Calculated properties

Crystal & Space group & System & Theory & Remark & Result \\
\hline
amorphous In-Ga-Zn oxide (In:Ga:Zn = 5:1:3) & - & O atom (neighbours Zn at 1.99 Å (which has 5 O), In at 2.16 Å (5 O), In at 2.18 Å (6 O), In at 2.28 Å (5 O)), defect-free, quenched sample 3, 1 eV broadening, energy scale calibrated to ZnO's measured peak & r²SCAN with a full core hole & not checked against measurements; a learned potential made the glass & peak cross-section of the O K-edge absorption (1st of 3 peaks) 0.97 Mb; peak cross-section of the O K-edge absorption (2nd of 3 peaks) 0.72 Mb; peak cross-section of the O K-edge absorption (3rd of 3 peaks) 0.76 Mb \\
Ru & P63/mmc & free-standing 0.64 nm thick (0001) film, 3 atomic layers, with 7.9 O atoms/nm² adsorbed in an ordered layer on the top face & DFT-r2SCAN & - & height of O above the film's highest atom 1.17 Å; shortest distance from adsorbed O to Ru 1.98 Å \\
beta-N$_4$Si$_3$ & - & $\mathrm{Si_{i}}$ center, charge -3, spin 1/2, about C3h symmetry, nucleus: N with 3 Si at 1.73 to 1.82 Å, 2.73 Å from the atom with the most spin, mean of 3 alike & DFT-HSE06 & - & principal ¹⁴N hyperfine value (smallest in size) 0.22 MHz; principal ¹⁴N hyperfine value (middle in size) -0.34 MHz; principal ¹⁴N hyperfine value (largest in size) -0.81 MHz; core-polarization part of the isotropic ¹⁴N hyperfine coupling -0.11 MHz \\
a-InGaZnO (In:Ga:Zn = 3:1:2) & - & O atom (bonded to 2 In and 2 Zn; to 3 In and 1 Zn without the defect; 3.67 Å from the defect) at interstitial H (charge +1; as a hydroxyl; nearest metals Zn at 2.4 Å, In at 2.5 Å, Ga at 2.6 Å, Ga at 2.9 Å and In at 2.9 Å) & HSE06 on r²SCAN geometries & such values missed their lab check; a learned potential made the glass; includes a lasting rearrangement of the glass & quadrupole coupling C_Q of ¹⁷O -2.63 MHz \\
reaction Nb(CH3)3Cl2(g) + 3/2 Si2H6(g) → NbSi2(s) + SiCl2(g) + 3 H2(g) + 3 CH4(g) & - & - & RPBE//rev-vdW-DF2 & this method missed its lab check, putting depositions too far uphill & electronic reaction energy -3.31 eV; reaction free energy with each gas at 1 bar (200 °C) -5.44 eV; reaction free energy with each gas at 1 bar (300 °C) -5.89 eV; reaction free energy with each gas at 1 bar (400 °C) -6.33 eV \\
the gas-phase reaction Al(SiCl3)Cl2 → AlCl2 + SiCl3 & - & - & r²SCAN-D4//PBE0-D3(BJ) & not checked against measurements & bond dissociation enthalpy at 298 K 264.0 kJ/mol \\
clean Mo(110) surface & - & C atom (bonded to O and 2 C, and to Mo of the surface; C-O 1.46 Å, C-C 1.47 to 1.50 Å, C-surface Mo 2.16 Å) of intact adsorbed hexafluoroacetylacetone (enol), coverage 0.89 per nm² & r²SCAN ΔSCF on r²SCAN+rVV10 geometries & its lab check passed, but had no case like this & core-level C 1s binding energy (from the Fermi level, calibrated to one measured line) 286.04 eV \\
a-InGaZnO (In:Ga:Zn = 2:2:1) & - & O atom (bonded to 3 In and 1 Ga at 1.87 to 2.41 Å), defect-free, quenched sample 8 & DFT-r2SCAN & such values missed their lab check; a learned potential made the glass & quadrupole coupling C_Q of ¹⁷O 2.42 MHz; field-gradient asymmetry η 0.81 \\
gas-phase reaction SiH3Et → SiH2Et + H & - & - & a collision-limit estimate on ωB97M(2)//PBE0-D3(BJ) & not checked against measurements & log10 of an upper bound on the high-pressure rate constant in s⁻¹ (200 °C) -26.1; log10 of an upper bound on the high-pressure rate constant in s⁻¹ (300 °C) -18.6; log10 of an upper bound on the high-pressure rate constant in s⁻¹ (400 °C) -13.3 \\
a-InGaZnO$_4$ (low density, 5.53 g/cc) & - & In atom (with a share of the trapped electrons; neighbours O at 2.16, 2.23, 2.28 and 2.42 Å; nearest metal In at 2.86 Å; 3.99 Å from the defect) at interstitial H (charge -1; as a hydroxyl; nearest metals Zn at 2.5 Å, Zn at 2.5 Å, In at 2.6 Å, Ga at 2.7 Å and Ga at 2.9 Å) & LAK on r²SCAN geometries & such values missed their lab check, which had only other elements; a learned potential made the glass; metals trap two of the electrons, and in HSE06 such forms are almost never as stable as charge +1; the sign means little, as η is near 1 & quadrupole coupling C_Q of ¹¹⁵In -240 MHz; field-gradient asymmetry η 0.98 \\
AsGa & F$\bar{4}$3m, No. 216 & ordered Zn-for-Ga substitution (1 per 8 Ga sites), neutral Ga7ZnAs8 cell of symmetry F-43m & DFT-PBEsol & - & mean lattice constant a (of the host's cell) 5.650 Å \\
removal of one Cl from adsorbed cyclopentadienyltitanium trichloride by AlCl₃* to give CpTiCl2* and AlCl₄* on Al-terminated Al₃Ti(110) & - & - & optB88-vdW//rev-vdW-DF2 & the same calculation in rev-vdW-DF2 missed its lab check; a lower path, on which other bonds change too, may exist & activation barrier from the separately adsorbed reactants 0.53 eV \\
atomic H adsorbed on hydroxylated bixbyite In2O3(111), with 3.4 bridging OH per nm² & - & coverage 0.56 per nm² & r²SCAN+rVV10 & a self-trapped state could be lower; the gap nearly closes, so it's sensitive to the cell and method & shortest bond from adsorbate H to surface O 0.97 Å \\
Cl + Rb system (two neutral atoms in free space) & - & lowest electronic state found, relative to the separate atoms & scalar-relativistic r²SCAN & not checked against measurements & interaction energy (1.8 Å apart) 4.664 eV; interaction energy (2 Å apart) -0.087 eV; interaction energy (2.2 Å apart) -2.598 eV \\
a-InGaZnO (In:Ga:Zn = 1:1:4) & - & O atom (bonded to 1 In and 3 Zn; 3.28 Å from the defect) at an O vacancy (charge 0; the missing O was bonded to 4 Zn; nearest metals Zn at 1.5 Å, Zn at 1.8 Å, Zn at 1.9 Å, Zn at 3.2 Å and Zn at 3.3 Å) & LAK on r²SCAN geometries & such values missed their lab check; a learned potential made the glass & quadrupole coupling C_Q of ¹⁷O 2.08 MHz \\
polar orthorhombic (Pca21) ZrO2 with Y on 6.25% of the cation sites, compensating vacancies on 1.56% of the O sites and uncompensated vacancies on 1.56% of the O sites & - & stress-free, one quasi-random Zr30Y2O62 cell, lowest unconstrained path found for polarization reversal in 32 formula units & DFT (LDA) & not checked against measurements; a path that begins at a vacancy wasn't tried & switching barrier 29.6 meV per formula unit \\
GaP(001)-(2×2):H & - & reaction As4(g) → As4* (adsorption of a growth species), one H on each dimer, 1.18 nm² cell & HSE06-D3(BJ)//r²SCAN+rVV10 & its k-points omit Γ, so the gap may be too wide & calculated gap of the thin slab with its surface states (before adsorption) 2.46 eV; highest occupied level of the slab (before adsorption, relative to vacuum) -5.35 eV; lowest unoccupied level of the slab (before adsorption, relative to vacuum) -2.90 eV; calculated gap of the thin slab with its surface states (with the molecule adsorbed) 2.44 eV; highest occupied level of the slab (with the molecule adsorbed, relative to vacuum) -5.24 eV; lowest unoccupied level of the slab (with the molecule adsorbed, relative to vacuum) -2.80 eV \\
HF attack on a Sn(OH)$_3$-OSn(OH)$_3$ cluster representing SnO$_2$ with Sn–O bond rupture in aqueous medium & - & no further explicit waters, etchant at 1 mol/L, a path on which the metal first binds the new group & ωB97M-V/C-PCM//B3LYP-D4 & this method missed its lab check; in ωB97M-V/SMD it lies below a neighboring minimum, so is no barrier from that side; includes the metal's uptake of water; the metal may hold too few waters; forms with a further bridge, which can be much lower, were left out & Gibbs energy of the first transition state relative to the separated reactants (Sn-F forms and H transfer, 25 °C) -2.7 kJ/mol \\
hexagonal CRe$_2$ & P6$_3$/mmc, No. 194 & - & DFT-PBEsol & not checked against measurements & squared Drude plasma energy (along a) 25.7 eV²; squared Drude plasma energy (along c) 62.3 eV² \\
4H-CSi & - & $\mathrm{B_{Si}}$–$\mathrm{Va_{C}}$ center, 4H polytype, charge 0, spin 1/2, on the hexagonal site of C and the quasi-cubic site of Si, about Cs symmetry, nucleus: Si with 4 C at 1.88 Å, 3.04 Å from the atom with the most spin, mean of 2 alike & PBEsol on HSE06 geometries & the isotropic part lacks core polarization & isotropic ²⁹Si hyperfine coupling a -25.2 MHz; axial ²⁹Si hyperfine coupling b (A∥ = a + 2b) -1.97 MHz \\
tetragonal Al$_2$Cu & I4/mcm, No. 140 & pair of substitutional molybdenum (replacing aluminum) and interstitial oxygen atoms, θ phase structure, 96-site supercell & RPBE on rescaled r²SCAN geometries & not checked against measurements; the interaction reaches far, so further shells and periodic images may matter; only an order of magnitude, with no vibrational entropy & log10 of the equilibrium pairing constant (the pairs' concentration over the product of the lone atoms', all per host atom, in dilute solution at 100 °C) 3.7; log10 of the equilibrium pairing constant (the pairs' concentration over the product of the lone atoms', all per host atom, in dilute solution at 400 °C) 2.4 \\
water-induced Ge–H bond scission in the GeH(GeH$_3$)$_2$–H cluster model of Ge in aqueous media & - & 3 further explicit waters, in pure water, direct path with no adduct & ωB97M-V/C-PCM//B3LYP-D4 & this method missed its lab check; the change with temperature is unreliable; ωB97M-V's barriers for Ge and SiGe are far above those from measured etch rates & log10 of the Eyring rate per bond in s⁻¹ (80 °C, in pure water) -18.1; log10 of the Eyring rate per bond in s⁻¹ (160 °C, in pure water) -14.0 \\
MgCp2 adsorbed on Si(110), with one H on each top Si atom & - & coverage 0.80 per nm², intact & HSE06-D3//r²SCAN+rVV10 & not checked against measurements & adsorption energy (negative if bound) -0.45 eV \\
N-for-O substitution in amorphous Ga-Zn oxide with 1 Ga to every 1 Zn & - & at an O site originally bonded to Ga at 1.79 Å, Zn at 1.90 Å, Zn at 1.95 Å & DFT-HSE06 & a learned potential made the glass; not checked against measurements, and a related check on crystals missed; a single hole may be bound too weakly; one site in one model; includes a lasting rearrangement of the glass & effective correlation energy U 0.32 eV \\
bare Ru(0001) versus amorphous Si3N4 with 4.3 NH2 and 4.3 NH per nm² & - & initial uptake of tricarbonyl(2,3-dimethylbutadiene)ruthenium after the inhibitor aniline (100 Pa; a layer with a one-molecule gap in each cell wherever it stays), precursor at 10 Pa & transition-state theory on optB88-vdW//r²SCAN+rVV10 (no better than guessing on published processes) & r2SCAN+rVV10 missed its lab check on sticking probabilities; first steps on ideal surfaces, not a film's selectivity; one patch of a glass that a learned potential made; the slab has a lower form; this approach missed its lab check on selectivity; uptake on Ru(0001) may be too high & log10 of the uptake rate on Ru(0001) over that on Si3N4 (150 °C) 14.2; log10 of the uptake rate on Ru(0001) over that on Si3N4 (250 °C) 12.3; log10 of the uptake rate on Ru(0001) over that on Si3N4 (350 °C) 11.0 \\
aqueous cleavage of the Si-Si bond of Si(AsH2)(SiH3)(OH)-SiH3 (a cluster model of silicon with arsenic) by water & - & 3 further explicit waters, in pure water, direct path with no adduct & B3LYP-D4/C-PCM & this method missed its lab check & Gibbs energy rise at 25 °C (between the two points that set ωB97M-V's barrier) 119.0 kJ/mol \\
amorphous In-Ga-O with In:Ga = 1:1 & - & O atom (bonded to 3 Ga; 3.42 Å from the defect) at an O vacancy holding two H (charge +2; as one H on metal and a hydroxyl; the missing O was bonded to 1 In and 2 Ga; nearest metals Ga at 1.6 Å, In at 2.1 Å, Ga at 2.7 Å, Ga at 3.0 Å and In at 3.2 Å) & LAK on r²SCAN geometries & such values missed their lab check; a learned potential made the glass & quadrupole coupling C_Q of ¹⁷O 5.02 MHz \\
C_i at the t-WSi$_2$(110)/3C-SiC(111) CSL interface (Si-terminated SiC) & - & one solute atom per 0.71 nm², matched at 4:9 surface cells, rotated by 0.2°, SiC strained by -1.7% and -2.5% & DFT-r2SCAN & not checked against measurements; an idealized interface, with no sites tried inside the SiC; includes a transfer of charge that parted faces wouldn't have & free-surface segregation energy from an interstitial site in bulk WSi2 (negative if bound) (solute on the SiC fracture surface) -4.55 eV \\
the reaction Ta(N(CH3)2)2* + H* → Ta(N(CH3)2)* + HN(CH3)2* on N-terminated ε-TaN(10-11) & - & - & rev-vdW-DF2 & this method puts whole depositions too far uphill & reaction energy (each species adsorbed separately) 1.04 eV \\
pseudomorphic Hf on bare TaC(100) & - & - & r²SCAN+rVV10 & this method missed its lab check on wetting & energy per atom to add monolayer 1 from the unstrained bulk metal (negative if it wets) -0.12 eV; energy per atom to add monolayer 2 from the unstrained bulk metal -0.17 eV; energy per atom to add monolayer 3 from the unstrained bulk metal 0.13 eV; change in surface energy from the first monolayer, against the bulk metal -0.20 J/m²; binding energy per atom of the first monolayer against free atoms (positive if bound) 6.81 eV \\
solid Mo(C12H21N2)2(NtBu)O (C12H21N2 has SMILES Cc1c(C(C)(C)C)n[n-]c1C(C)(C)C) & - & molecular crystal, space group P-1, 4 formula units per primitive cell & rev-vdW-DF2 & - & mean Mo-O bond length 1.721 Å; mean Mo-N bond length 2.077 Å; shortest intermolecular C-H contact 2.71 Å; shortest intermolecular O-H contact 2.44 Å; shortest intermolecular C-C contact 3.31 Å \\
a-MoO$_3$ with 4.1 OH/nm² (Mo native oxide model) & - & HfCl4 adsorbed on a full inhibitor layer of butanethiol (bound by BuSH + OH* → C4H9S* + H2O; 4.1 per nm²), 1.46 nm² cell & optB88-vdW//r²SCAN+rVV10 & not checked against measurements; includes a rearrangement of the surface; one patch of a glass that a learned potential made & molecular adsorption energy (negative if bound) -0.68 eV \\